Simulation summary

With WC, we obtain for cubic Cr₃In [No. 223] a heat of formation of 0.38 eV per atom.
Calculations on cubic HgGeH₆ [No. 225] with HSE (remark: doubtful: it includes the strain energy of another functional's geometry) yield a heat of formation of 0.44 eV per atom.
Calculations on orthorhombic ordered PtGe₁.₅Si₀.₅ [No. 39] with r²SCAN yield a heat of formation of -0.25 eV per atom.
With HSE, we obtain for rutile SnO₂ [No. 136] (remark: doubtful: it includes the strain energy of another functional's geometry) a heat of formation of -1.73 eV per atom. When it is measured, the formation enthalpy is -580.7 kJ/mol, or -2.006 eV/atom (tetragonal, 298 K).
With SevenNet-l3i5 (machine-learned potential), we obtain for tetragonal CuGaOTe [No. 129] a heat of formation of -0.62 eV per atom.
With r²SCAN, we obtain for tetragonal Sr₂CrTaO₆ [No. 124] (remark: not the ground state) a heat of formation of -3.14 eV per atom.
Calculations on rhombohedral ordered Sb₂.₅P₃As₀.₅Ga [No. 160] with r²SCAN (remark: doubtful: it includes the strain energy of another functional's geometry) yield a heat of formation of 0.08 eV per atom.
With GGA-PBE, we obtain for orthorhombic DyTiFe₁₁C [No. 44] a heat of formation of -0.10 eV per atom.
Calculations on B3Al5As3Sb5 [R3m] with vdW-DF2 yield a heat of formation of 0.01 eV per atom.
With GGA-PBEsol, we obtain for tetragonal PbMgSe₂ [No. 123] (P-1 configuration, 67% heteroatomic pairs) a heat of formation of -0.78 eV per atom.
Calculations on CuPt2AgAl4 [Pmmm] with GGA-PBEsol yield a heat of formation of -0.54 eV per atom.
With r²SCAN, we obtain for NiAg2Cu3Sn6 [P3m1] a heat of formation of 0.00 eV per atom.